Computed values

Q: What does r2SCAN give for an In atom (neighbours O at 2.04, 2.10, 2.17, 2.26, 2.37 and 2.41 Å; nearest metal Ga at 2.96 Å; 5.94 Å from the defect) at an O vacancy holding one H (charge 0; as H on metal; the missing O was bonded to 2 In and 1 Ga; nearest metals Ga at 1.8 Å, In at 2.2 Å, In at 2.3 Å, Ga at 3.0 Å and Ga at 3.4 Å) in amorphous In-Ga mixed oxide with a molar In-to-Ga ratio of 1:2 (remark: not checked against measurements; a learned potential made the glass; this method's Ga and In couplings were 30 to 70% too small in two measured radicals; the isotropic part lacks core polarization; this form is never the stable one in HSE06)?
A: The isotropic hyperfine constant A_iso of ¹¹⁵In is 64.9 MHz, the smallest-magnitude eigenvalue of the In-115 hyperfine matrix is 63.5 MHz, the ¹¹⁵In hyperfine interaction along the principal axis of second-strongest coupling is 63.7 MHz and the largest-magnitude principal value of the ¹¹⁵In hyperfine tensor is 67.6 MHz.

Q: What does LAK on r²SCAN geometries give for the metal with the most spin at an O vacancy (charge +1) in a-InGaZnO4 at a low density of 5.53 g/cm³ (remark: not checked against measurements; a learned potential made the glass; the isotropic part lacks core polarization; such forms are almost never the stable ones; some sites may ionize in a larger cell)?
A: The isotropic ¹¹⁵In hyperfine coupling (mean over 13 sites where that is In) is 2957 MHz, the minimum isotropic ¹¹⁵In hyperfine coupling constant among 13 sites where that atom is In is 1492 MHz, the highest ¹¹⁵In Fermi contact hyperfine coupling over 13 sites where the metal in question is In is 5472 MHz, the scatter (1σ) of the isotropic ¹¹⁵In hyperfine coupling (over 13 sites where that is In) is 1446 MHz, the isotropic ¹¹⁵In hyperfine coupling (mean over the 8 sites where it's bonded to 4 O) is 3103 MHz and the isotropic ¹¹⁵In hyperfine coupling (mean over the 4 sites where it's bonded to 5 O) is 2047 MHz.

Task: estimate the HSE06 on r²SCAN geometries result for an In atom (neighbours O at 2.09, 2.09, 2.18, 2.20 and 2.22 Å; nearest metal Zn at 2.96 Å; 4.6 Å from the defect) at interstitial H (charge 0; as H on metal; nearest metals Zn at 1.6 Å, Zn at 1.7 Å, Zn at 2.8 Å, In at 2.9 Å and Zn at 3.4 Å) in amorphous In-Zn mixed oxide with a molar In-to-Zn ratio of 1:3 (remark: a learned potential made the glass; the structure isn't a minimum in HSE06; this method's Ga and In couplings were 30 to 70% too small in two measured radicals; the isotropic part lacks core polarization; this form is never the stable one in HSE06).
Answer: isotropic hyperfine constant A_iso of ¹¹⁵In -45.1 MHz, smallest-magnitude eigenvalue of the In-115 hyperfine matrix -44.6 MHz, ¹¹⁵In hyperfine interaction along the principal axis of second-strongest coupling -44.8 MHz and largest-magnitude principal value of the ¹¹⁵In hyperfine tensor -46.0 MHz

Task: estimate the LAK on r²SCAN geometries result for an In atom (neighbours O at 2.13, 2.14, 2.14, 2.21, 2.21 and 2.51 Å; nearest metal Zn at 3.14 Å; 4.32 Å from the defect) at interstitial H (charge 0; as H on metal; nearest metals Zn at 1.7 Å, Zn at 1.8 Å, Zn at 2.9 Å, In at 3.1 Å and Zn at 3.2 Å) in amorphous In-Zn mixed oxide with a molar In-to-Zn ratio of 1:2 (remark: a learned potential made the glass; the isotropic part lacks core polarization; this form is never the stable one in HSE06).
Answer: isotropic hyperfine constant A_iso of ¹¹⁵In -42.8 MHz, smallest-magnitude eigenvalue of the In-115 hyperfine matrix -42.5 MHz, ¹¹⁵In hyperfine interaction along the principal axis of second-strongest coupling -42.7 MHz and largest-magnitude principal value of the ¹¹⁵In hyperfine tensor -43.2 MHz

Q: What does LAK on r²SCAN geometries give for an In atom (neighbours O at 2.09, 2.19, 2.21, 2.28, 2.29 and 2.30 Å; nearest metal In at 3.22 Å; 4.86 Å from the defect) at an O vacancy (charge +1; the missing O was bonded to 4 In; nearest metals In at 2.1 Å, In at 2.3 Å, In at 2.4 Å, In at 2.4 Å and Zn at 3.3 Å) in amorphous In-Zn mixed oxide with a molar In-to-Zn ratio of 1:1 (remark: not checked against measurements; a learned potential made the glass; it may ionize in a larger cell; the isotropic part lacks core polarization; this form is never the stable one in HSE06)?
A: The isotropic hyperfine constant A_iso of ¹¹⁵In is 122 MHz, the smallest-magnitude eigenvalue of the In-115 hyperfine matrix is 120 MHz, the ¹¹⁵In hyperfine interaction along the principal axis of second-strongest coupling is 120 MHz and the largest-magnitude principal value of the ¹¹⁵In hyperfine tensor is 127 MHz.

Task: estimate the HSE06 on r²SCAN geometries result for an In atom (neighbours O at 2.08, 2.20, 2.23 and 2.31 Å; nearest metal Ga at 2.91 Å; 1.47 Å from the defect) with the most spin in its sphere at an O vacancy holding one H (charge 0; as H on metal; the missing O was bonded to 1 In and 2 Ga; nearest metals In at 1.5 Å, Ga at 1.8 Å, Zn at 2.3 Å, Ga at 2.8 Å and Zn at 3.7 Å) in amorphous 1:2:1 indium-gallium-zinc oxide (remark: not checked against measurements; a learned potential made the glass; this method's Ga and In couplings were 30 to 70% too small in two measured radicals; the isotropic part lacks core polarization; this form is never the stable one in HSE06).
Answer: isotropic hyperfine constant A_iso of ¹¹⁵In 3242 MHz, smallest-magnitude eigenvalue of the In-115 hyperfine matrix 3152 MHz, ¹¹⁵In hyperfine interaction along the principal axis of second-strongest coupling 3161 MHz and largest-magnitude principal value of the ¹¹⁵In hyperfine tensor 3412 MHz

Q: What does r2SCAN give for an In atom (neighbours O at 2.03, 2.15, 2.16, 2.16 and 2.30 Å; nearest metal Ga at 3.08 Å; 6.15 Å from the defect) at an O vacancy (charge +1; the missing O was bonded to 3 In and 1 Zn; nearest metals In at 2.3 Å, In at 2.4 Å, Zn at 2.5 Å, In at 2.8 Å and Ga at 3.0 Å) in amorphous 2:1:3 indium-gallium-zinc oxide (remark: not checked against measurements; a learned potential made the glass; this method's Ga and In couplings were 30 to 70% too small in two measured radicals; the isotropic part lacks core polarization; this form is never the stable one in HSE06)?
A: The isotropic hyperfine constant A_iso of ¹¹⁵In is 38.3 MHz, the smallest-magnitude eigenvalue of the In-115 hyperfine matrix is 37.5 MHz, the ¹¹⁵In hyperfine interaction along the principal axis of second-strongest coupling is 38.3 MHz and the largest-magnitude principal value of the ¹¹⁵In hyperfine tensor is 39.1 MHz.

Task: estimate the HSE06 on r²SCAN geometries result for an In atom (neighbours O at 2.07, 2.11, 2.16, 2.20 and 2.46 Å; nearest metal In at 3.05 Å; 2.33 Å from the defect) at an O vacancy (charge +1; the missing O was bonded to 4 In; nearest metals In at 2.2 Å, In at 2.3 Å, In at 2.5 Å, In at 2.7 Å and Ga at 3.3 Å) in amorphous 4:1:1 indium-gallium-zinc oxide (remark: not checked against measurements; a learned potential made the glass; it may ionize in a larger cell; this method's Ga and In couplings were 30 to 70% too small in two measured radicals; the isotropic part lacks core polarization; this form is never the stable one in HSE06).
Answer: isotropic hyperfine constant A_iso of ¹¹⁵In 1404 MHz, smallest-magnitude eigenvalue of the In-115 hyperfine matrix 1366 MHz, ¹¹⁵In hyperfine interaction along the principal axis of second-strongest coupling 1367 MHz and largest-magnitude principal value of the ¹¹⁵In hyperfine tensor 1480 MHz

Q: What does r2SCAN give for an In atom (neighbours O at 2.06, 2.07, 2.11 and 2.20 Å; nearest metal Zn at 3.11 Å; 2.26 Å from the defect) at an O vacancy (charge +1; the missing O was bonded to 2 In and 1 Ga; nearest metals In at 1.6 Å, In at 2.3 Å, Ga at 2.8 Å, Zn at 3.3 Å and Ga at 3.4 Å) in amorphous 1:3:2 indium-gallium-zinc oxide (remark: not checked against measurements; a learned potential made the glass; this method's Ga and In couplings were 30 to 70% too small in two measured radicals; the isotropic part lacks core polarization; this form is never the stable one in HSE06)?
A: The isotropic hyperfine constant A_iso of ¹¹⁵In is 422 MHz, the smallest-magnitude eigenvalue of the In-115 hyperfine matrix is 389 MHz, the ¹¹⁵In hyperfine interaction along the principal axis of second-strongest coupling is 392 MHz and the largest-magnitude principal value of the ¹¹⁵In hyperfine tensor is 486 MHz.

Q: What does r2SCAN give for an In atom (neighbours O at 2.06, 2.07, 2.08, 2.17 and 2.23 Å; nearest metal Ga at 3.05 Å; 2.83 Å from the defect) at an O vacancy holding two H (charge +1; as two H on metals; the missing O was bonded to 1 In and 3 Zn; nearest metals Zn at 1.8 Å, Zn at 2.1 Å, In at 2.1 Å, Zn at 2.6 Å and Zn at 3.5 Å) in amorphous 1:1:2 indium-gallium-zinc oxide (remark: a learned potential made the glass; this method's Ga and In couplings were 30 to 70% too small in two measured radicals; the isotropic part lacks core polarization; this form is never the stable one in HSE06)?
A: The isotropic hyperfine constant A_iso of ¹¹⁵In is -34.6 MHz, the smallest-magnitude eigenvalue of the In-115 hyperfine matrix is -33.8 MHz, the ¹¹⁵In hyperfine interaction along the principal axis of second-strongest coupling is -34.5 MHz and the largest-magnitude principal value of the ¹¹⁵In hyperfine tensor is -35.4 MHz.

Task: estimate the HSE06 on r²SCAN geometries result for an In atom (neighbours O at 2.09, 2.12, 2.17 and 2.44 Å; nearest metal Ga at 2.96 Å; 4.09 Å from the defect) with the most spin in its sphere at an O vacancy holding one H (charge 0; as H on metal; the missing O was bonded to 3 Ga; nearest metals Ga at 1.8 Å, Ga at 1.9 Å, Ga at 2.2 Å, Ga at 3.3 Å and In at 3.9 Å) in amorphous In-Ga mixed oxide with a molar In-to-Ga ratio of 1:5 (remark: not checked against measurements; a learned potential made the glass; the structure isn't a minimum in HSE06; this method's Ga and In couplings were 30 to 70% too small in two measured radicals; the isotropic part lacks core polarization; this form is never the stable one in HSE06).
Answer: isotropic hyperfine constant A_iso of ¹¹⁵In 5657 MHz, smallest-magnitude eigenvalue of the In-115 hyperfine matrix 5566 MHz, ¹¹⁵In hyperfine interaction along the principal axis of second-strongest coupling 5569 MHz and largest-magnitude principal value of the ¹¹⁵In hyperfine tensor 5836 MHz

Task: estimate the HSE06 on r²SCAN geometries result for an In atom (neighbours O at 2.09, 2.13 and 2.15 Å; H at 2.02 Å; nearest metal Zn at 2.96 Å; 1.73 Å from the defect) with the most spin in its sphere at an O vacancy holding one H (charge 0; as H on metal; the missing O was bonded to 3 In; nearest metals In at 1.7 Å, Zn at 2.4 Å, In at 2.5 Å, Zn at 2.5 Å and Zn at 3.2 Å) in amorphous In-Zn mixed oxide with a molar In-to-Zn ratio of 2:1 (remark: not checked against measurements; a learned potential made the glass; the structure isn't a minimum in HSE06; it may ionize in a larger cell; this method's Ga and In couplings were 30 to 70% too small in two measured radicals; the isotropic part lacks core polarization; this form is never the stable one in HSE06).
Answer: isotropic hyperfine constant A_iso of ¹¹⁵In 3493 MHz, smallest-magnitude eigenvalue of the In-115 hyperfine matrix 3375 MHz, ¹¹⁵In hyperfine interaction along the principal axis of second-strongest coupling 3385 MHz and largest-magnitude principal value of the ¹¹⁵In hyperfine tensor 3719 MHz

Q: What does LAK on r²SCAN geometries give for an In atom (neighbours O at 2.09, 2.10, 2.11, 2.17 and 2.21 Å; nearest metal Ga at 3.07 Å; 2.34 Å from the defect) at an O vacancy (charge +1; the missing O was bonded to 4 In; nearest metals In at 1.9 Å, In at 2.1 Å, In at 2.3 Å, In at 2.5 Å and Ga at 3.4 Å) in amorphous In-Ga oxide (In:Ga = 2:1) (remark: not checked against measurements; a learned potential made the glass; it may ionize in a larger cell; the isotropic part lacks core polarization; this form is never the stable one in HSE06)?
A: The isotropic hyperfine constant A_iso of ¹¹⁵In is 222 MHz, the smallest-magnitude eigenvalue of the In-115 hyperfine matrix is 210 MHz, the ¹¹⁵In hyperfine interaction along the principal axis of second-strongest coupling is 212 MHz and the largest-magnitude principal value of the ¹¹⁵In hyperfine tensor is 244 MHz.

Q: What does LAK on r²SCAN geometries give for an In atom (neighbours O at 2.13, 2.15, 2.16, 2.17, 2.18 and 2.42 Å; nearest metal Ga at 2.86 Å; 5.12 Å from the defect) at an O vacancy holding one H (charge 0; as H on metal; the missing O was bonded to 1 Ga and 3 Zn; nearest metals Zn at 1.7 Å, Ga at 1.8 Å, Zn at 2.0 Å, In at 3.2 Å and Ga at 3.5 Å) in amorphous 3:2:1 indium-gallium-zinc oxide (remark: not checked against measurements; a learned potential made the glass; the isotropic part lacks core polarization; this form is never the stable one in HSE06)?
A: The isotropic hyperfine constant A_iso of ¹¹⁵In is 43.6 MHz, the smallest-magnitude eigenvalue of the In-115 hyperfine matrix is 39.6 MHz, the ¹¹⁵In hyperfine interaction along the principal axis of second-strongest coupling is 40.1 MHz and the largest-magnitude principal value of the ¹¹⁵In hyperfine tensor is 51.1 MHz.

Task: estimate the r2SCAN result for an In atom (neighbours O at 2.06, 2.11, 2.14, 2.16 and 2.20 Å; nearest metal In at 3.20 Å; 4.74 Å from the defect) at an O vacancy (charge +1; the missing O was bonded to 3 In and 1 Ga; nearest metals In at 1.9 Å, Ga at 2.0 Å, In at 2.7 Å, In at 2.7 Å and In at 3.6 Å) in amorphous 3:1:1 indium-gallium-zinc oxide (remark: not checked against measurements; a learned potential made the glass; this method's Ga and In couplings were 30 to 70% too small in two measured radicals; the isotropic part lacks core polarization; this form is never the stable one in HSE06).
Answer: isotropic hyperfine constant A_iso of ¹¹⁵In 88.1 MHz, smallest-magnitude eigenvalue of the In-115 hyperfine matrix 85.6 MHz, ¹¹⁵In hyperfine interaction along the principal axis of second-strongest coupling 86.2 MHz and largest-magnitude principal value of the ¹¹⁵In hyperfine tensor 92.4 MHz

Task: estimate the HSE06 on r²SCAN geometries result for an In atom (neighbours O at 2.05, 2.16, 2.18, 2.29 and 2.38 Å; nearest metal Zn at 3.13 Å; 2.13 Å from the defect) at an O vacancy (charge +1; the missing O was bonded to 4 In; nearest metals In at 1.9 Å, In at 2.1 Å, In at 2.1 Å, In at 2.5 Å and Zn at 3.2 Å) in amorphous 5:1:3 indium-gallium-zinc oxide (remark: not checked against measurements; a learned potential made the glass; the structure isn't a minimum in HSE06; it may ionize in a larger cell; this method's Ga and In couplings were 30 to 70% too small in two measured radicals; the isotropic part lacks core polarization; this form is never the stable one in HSE06).
Answer: isotropic hyperfine constant A_iso of ¹¹⁵In 1007 MHz, smallest-magnitude eigenvalue of the In-115 hyperfine matrix 979 MHz, ¹¹⁵In hyperfine interaction along the principal axis of second-strongest coupling 981 MHz and largest-magnitude principal value of the ¹¹⁵In hyperfine tensor 1061 MHz

Task: estimate the HSE06 on r²SCAN geometries result for an In atom (neighbours O at 2.10, 2.15, 2.17, 2.20, 2.21 and 2.21 Å; nearest metal Zn at 2.93 Å; 4.2 Å from the defect) at interstitial H (charge 0; as H on metal; nearest metals Zn at 1.7 Å, In at 2.6 Å, In at 2.7 Å, Zn at 3.0 Å and Ga at 3.0 Å) in amorphous 3:1:2 indium-gallium-zinc oxide (remark: a learned potential made the glass; the structure isn't a minimum in HSE06; this method's Ga and In couplings were 30 to 70% too small in two measured radicals; the isotropic part lacks core polarization; this form is never the stable one in HSE06).
Answer: isotropic hyperfine constant A_iso of ¹¹⁵In 15.6 MHz, smallest-magnitude eigenvalue of the In-115 hyperfine matrix 12.5 MHz, ¹¹⁵In hyperfine interaction along the principal axis of second-strongest coupling 13.1 MHz and largest-magnitude principal value of the ¹¹⁵In hyperfine tensor 21.2 MHz